Simulation summary

| Formula | Space group | Method | Result |
|---|---|---|---|
| Sr$_{3}$Mg$_{2}$Au$_{4}$Ga$_{2}$ | P$\bar{3}$m1 | r2SCAN | plasma frequency 4.37 eV; rms Fermi velocity 5.77 ×10⁵ m/s; resistivity times mean free path 16.9 ×10⁻¹⁶ Ω m²; lowest plasma frequency 3.54 eV; highest plasma frequency 4.73 eV; resistivity times mean free path along best axis 15.0 ×10⁻¹⁶ Ω m² |
| BaSrNbO$_{4}$ | I4mm | r2SCAN | plasma frequency 2.82 eV; rms Fermi velocity 4.39 ×10⁵ m/s; resistivity times mean free path 29.6 ×10⁻¹⁶ Ω m²; lowest plasma frequency 0.32 eV; highest plasma frequency 3.44 eV; resistivity times mean free path along best axis 19.9 ×10⁻¹⁶ Ω m² |
| La$_{6}$PSe$_{3}$S$_{2}$ | C2/m | r2SCAN+rVV10 | plasma frequency 3.68 eV; rms Fermi velocity 5.51 ×10⁵ m/s; resistivity times mean free path 21.2 ×10⁻¹⁶ Ω m²; lowest plasma frequency 2.99 eV; highest plasma frequency 4.03 eV; resistivity times mean free path along best axis 18.6 ×10⁻¹⁶ Ω m² |
| Sr$_{3}$Rh$_{7}$Zn$_{2}$ | R$\bar{3}$m | r2SCAN | plasma frequency 3.09 eV; rms Fermi velocity 2.96 ×10⁵ m/s; resistivity times mean free path 16.5 ×10⁻¹⁶ Ω m²; lowest plasma frequency 1.77 eV; highest plasma frequency 3.57 eV; resistivity times mean free path along best axis 12.5 ×10⁻¹⁶ Ω m² |
| germanium selenide | R$\bar{3}$m | r2SCAN+rVV10 | plasma frequency 0.31 eV; rms Fermi velocity 2.10 ×10⁵ m/s; lowest plasma frequency 0.30 eV; highest plasma frequency 0.32 eV |
| AgCuZnGeTe$_{4}$ | I$\bar{4}$ | r2SCAN+rVV10 | plasma frequency 0.53 eV; rms Fermi velocity 2.86 ×10⁵ m/s; resistivity times mean free path 535 ×10⁻¹⁶ Ω m²; lowest plasma frequency 0.51 eV; highest plasma frequency 0.54 eV; resistivity times mean free path along best axis 531 ×10⁻¹⁶ Ω m² |
| Sr$_{3}$Ir$_{2}$Sn$_{2}$ | Pbcm | r2SCAN | plasma frequency 1.75 eV; rms Fermi velocity 2.91 ×10⁵ m/s; resistivity times mean free path 50.2 ×10⁻¹⁶ Ω m²; lowest plasma frequency 1.08 eV; highest plasma frequency 2.15 eV; resistivity times mean free path along best axis 36.2 ×10⁻¹⁶ Ω m² |
| W$_{2}$MnFe$_{5}$B$_{2}$ | P4/mbm | r2SCAN | plasma frequency 2.74 eV; rms Fermi velocity 2.15 ×10⁵ m/s; resistivity times mean free path 15.9 ×10⁻¹⁶ Ω m²; lowest plasma frequency 2.31 eV; highest plasma frequency 3.44 eV; resistivity times mean free path along best axis 11.8 ×10⁻¹⁶ Ω m² |
| Ac$_{2}$AgIrO$_{8}$ | P$\bar{1}$ | r2SCAN | plasma frequency 0.26 eV; rms Fermi velocity 0.88 ×10⁵ m/s; resistivity times mean free path 740 ×10⁻¹⁶ Ω m²; lowest plasma frequency 0.16 eV; highest plasma frequency 0.34 eV; resistivity times mean free path along best axis 412 ×10⁻¹⁶ Ω m² |
| SrNbIr | P4/nmm | r2SCAN | plasma frequency 3.98 eV; rms Fermi velocity 4.78 ×10⁵ m/s; resistivity times mean free path 15.1 ×10⁻¹⁶ Ω m²; lowest plasma frequency 1.45 eV; highest plasma frequency 4.77 eV; resistivity times mean free path along best axis 10.5 ×10⁻¹⁶ Ω m² |
| Sr$_{2}$RhPt$_{3}$Ga$_{4}$ | P$\bar{4}$m2 | r2SCAN | plasma frequency 4.04 eV; rms Fermi velocity 5.68 ×10⁵ m/s; resistivity times mean free path 18.2 ×10⁻¹⁶ Ω m²; lowest plasma frequency 3.29 eV; highest plasma frequency 4.36 eV; resistivity times mean free path along best axis 15.1 ×10⁻¹⁶ Ω m² |
| TiNbWIr | F$\bar{4}$3m | r2SCAN | plasma frequency 3.45 eV; rms Fermi velocity 5.20 ×10⁵ m/s; resistivity times mean free path 23.6 ×10⁻¹⁶ Ω m² |
| V$_{6}$CrNi | Cmmm | r2SCAN | plasma frequency 3.98 eV; rms Fermi velocity 2.92 ×10⁵ m/s; resistivity times mean free path 10.6 ×10⁻¹⁶ Ω m²; lowest plasma frequency 3.25 eV; highest plasma frequency 4.39 eV; resistivity times mean free path along best axis 9.18 ×10⁻¹⁶ Ω m² |
| MnZn13 | C2/m | r2SCAN | plasma frequency 3.78 eV; rms Fermi velocity 6.04 ×10⁵ m/s; resistivity times mean free path 22.6 ×10⁻¹⁶ Ω m²; lowest plasma frequency 2.54 eV; highest plasma frequency 4.27 eV; resistivity times mean free path along best axis 18.2 ×10⁻¹⁶ Ω m² |
| MoPd$_{4}$Pt | P2/m | r2SCAN | plasma frequency 5.19 eV; rms Fermi velocity 4.13 ×10⁵ m/s; resistivity times mean free path 8.46 ×10⁻¹⁶ Ω m²; lowest plasma frequency 3.22 eV; highest plasma frequency 6.58 eV; resistivity times mean free path along best axis 5.36 ×10⁻¹⁶ Ω m² |
| NiZn$_{2}$ | Pnma | r2SCAN | plasma frequency 5.70 eV; rms Fermi velocity 7.30 ×10⁵ m/s; resistivity times mean free path 11.5 ×10⁻¹⁶ Ω m²; lowest plasma frequency 4.38 eV; highest plasma frequency 7.16 eV; resistivity times mean free path along best axis 7.59 ×10⁻¹⁶ Ω m² |
| Mg$_{2}$Rh$_{5}$CuSi$_{2}$ | P4/mbm | r2SCAN | plasma frequency 3.37 eV; rms Fermi velocity 3.99 ×10⁵ m/s; resistivity times mean free path 19.1 ×10⁻¹⁶ Ω m²; lowest plasma frequency 2.65 eV; highest plasma frequency 4.49 eV; resistivity times mean free path along best axis 11.1 ×10⁻¹⁶ Ω m² |
| Ti8ON7 | Fm-3m | r2SCAN | plasma frequency 4.52 eV; rms Fermi velocity 4.41 ×10⁵ m/s; resistivity times mean free path 11.4 ×10⁻¹⁶ Ω m² |
| Ba$_{2}$Pd$_{4}$GaAs$_{3}$ | P$\bar{4}$m2 | r2SCAN | plasma frequency 3.88 eV; rms Fermi velocity 4.42 ×10⁵ m/s; resistivity times mean free path 15.6 ×10⁻¹⁶ Ω m²; lowest plasma frequency 2.27 eV; highest plasma frequency 4.47 eV; resistivity times mean free path along best axis 11.8 ×10⁻¹⁶ Ω m² |
| Nb2V3Mo3 | Immm | r2SCAN | plasma frequency 6.37 eV; rms Fermi velocity 5.21 ×10⁵ m/s; resistivity times mean free path 6.83 ×10⁻¹⁶ Ω m²; lowest plasma frequency 5.14 eV; highest plasma frequency 7.32 eV; resistivity times mean free path along best axis 5.41 ×10⁻¹⁶ Ω m² |
| Rh2Cm2O7 | Fd-3m | r2SCAN | plasma frequency 1.52 eV; rms Fermi velocity 1.94 ×10⁵ m/s; resistivity times mean free path 44.1 ×10⁻¹⁶ Ω m²; spin polarisation of current 100 % |
| TaNi$_{2}$Rh | Amm2 | r2SCAN | plasma frequency 2.00 eV; rms Fermi velocity 2.39 ×10⁵ m/s; resistivity times mean free path 45.0 ×10⁻¹⁶ Ω m²; lowest plasma frequency 1.97 eV; highest plasma frequency 2.06 eV; resistivity times mean free path along best axis 33.6 ×10⁻¹⁶ Ω m² |
| Zr$_{2}$Ni$_{4}$Al$_{3}$ | Cmce | r2SCAN | plasma frequency 2.63 eV; rms Fermi velocity 2.20 ×10⁵ m/s; resistivity times mean free path 17.1 ×10⁻¹⁶ Ω m²; lowest plasma frequency 2.45 eV; highest plasma frequency 2.84 eV; resistivity times mean free path along best axis 15.0 ×10⁻¹⁶ Ω m² |
| Mg2HfIn4 | Cmmm | r2SCAN | plasma frequency 4.07 eV; rms Fermi velocity 6.50 ×10⁵ m/s; resistivity times mean free path 20.6 ×10⁻¹⁶ Ω m²; lowest plasma frequency 3.52 eV; highest plasma frequency 4.61 eV; resistivity times mean free path along best axis 15.6 ×10⁻¹⁶ Ω m² |
| Y$_{2}$Ga$_{12}$Al | P4/nbm | r2SCAN | plasma frequency 3.74 eV; rms Fermi velocity 7.30 ×10⁵ m/s; resistivity times mean free path 27.6 ×10⁻¹⁶ Ω m²; lowest plasma frequency 2.64 eV; highest plasma frequency 4.18 eV; resistivity times mean free path along best axis 22.8 ×10⁻¹⁶ Ω m² |
| TiNiAuZn | F$\bar{4}$3m | r2SCAN | plasma frequency 4.80 eV; rms Fermi velocity 4.10 ×10⁵ m/s; resistivity times mean free path 9.27 ×10⁻¹⁶ Ω m² |
| Ca2Ir2Ge | C2/c | r2SCAN | plasma frequency 2.12 eV; rms Fermi velocity 4.61 ×10⁵ m/s; resistivity times mean free path 56.7 ×10⁻¹⁶ Ω m²; lowest plasma frequency 1.15 eV; highest plasma frequency 3.07 eV; resistivity times mean free path along best axis 29.0 ×10⁻¹⁶ Ω m² |
| Sr2PtZn4Ge3 | P-4m2 | r2SCAN | plasma frequency 3.91 eV; rms Fermi velocity 5.49 ×10⁵ m/s; resistivity times mean free path 21.5 ×10⁻¹⁶ Ω m²; lowest plasma frequency 2.62 eV; highest plasma frequency 4.42 eV; resistivity times mean free path along best axis 17.8 ×10⁻¹⁶ Ω m² |
| Pa2ZnAl3 | P63/mmc | r2SCAN | plasma frequency 2.98 eV; rms Fermi velocity 2.93 ×10⁵ m/s; resistivity times mean free path 17.7 ×10⁻¹⁶ Ω m²; lowest plasma frequency 2.81 eV; highest plasma frequency 3.29 eV; resistivity times mean free path along best axis 14.8 ×10⁻¹⁶ Ω m² |
| Zr$_{4}$MnPd$_{3}$ | P4/mmm | r2SCAN | plasma frequency 3.95 eV; rms Fermi velocity 3.71 ×10⁵ m/s; resistivity times mean free path 12.8 ×10⁻¹⁶ Ω m²; lowest plasma frequency 2.04 eV; highest plasma frequency 4.62 eV; resistivity times mean free path along best axis 9.64 ×10⁻¹⁶ Ω m² |
| Ba$_{2}$In$_{3}$Ge$_{2}$ | C2/m | r2SCAN | plasma frequency 3.36 eV; rms Fermi velocity 5.75 ×10⁵ m/s; resistivity times mean free path 27.8 ×10⁻¹⁶ Ω m²; lowest plasma frequency 3.10 eV; highest plasma frequency 3.81 eV; resistivity times mean free path along best axis 21.9 ×10⁻¹⁶ Ω m² |
| Y$_{2}$AgSi | Amm2 | r2SCAN | plasma frequency 2.56 eV; rms Fermi velocity 3.57 ×10⁵ m/s; resistivity times mean free path 28.6 ×10⁻¹⁶ Ω m²; lowest plasma frequency 1.83 eV; highest plasma frequency 3.47 eV; resistivity times mean free path along best axis 16.8 ×10⁻¹⁶ Ω m² |